| crystal | space group | system | functional | result | measured |
|---|---|---|---|---|---|
| ε-tantalum mononitride | P-62m | spin-orbit: if heavy | the Boltzmann equation for a metal (on r2SCAN's electron-phonon coupling, with PBEsol's spin-orbit correction) | phonon-limited resistivity at 300 K 12.14 μΩ cm; phonon-limited resistivity at 300 K along the best direction in r2SCAN, with any correction for spin-orbit coupling 12.05 μΩ cm; ratio of the highest to the lowest resistivity by direction in r2SCAN, with any correction for spin-orbit coupling 1.03; mean free path of electrons at 300 K in r2SCAN, with any correction for spin-orbit coupling 32.1 nm; Drude lifetime of the electrons at 300 K in r2SCAN, with any correction for spin-orbit coupling 39.4 fs; resistivity at 300 K of a square wire 8 nm wide in r2SCAN, with any correction for spin-orbit coupling 31.3 μΩ cm | resistivity 128 μΩ cm (ε) |
| Be2Ge3O8 | P21/c | temperature: 300 | DFT-r2SCAN | lattice thermal conductivity along c at 300 K by the Boltzmann equation in r2SCAN 11.79 W/(m K) | - |
| MgZr3 | Pm-3m | - | DFT-r2SCAN | logarithmic mean energy of the phonons that couple in r2SCAN 13.6 meV; London penetration depth without defects in r2SCAN 95 nm; coherence length without defects in r2SCAN 125 nm; spread of the superconducting gap over the Fermi surface in r2SCAN 53 %; product of λ and the phonons' mean square energy in r2SCAN 135 meV² | - |
| AsBaCa2Cd5MgP5 | Cm | - | DFT-r2SCAN | hole mass in the lightest direction 0.39 mₑ; ratio of r2SCAN's gap to the mean electron mass 7.1 eV/mₑ | - |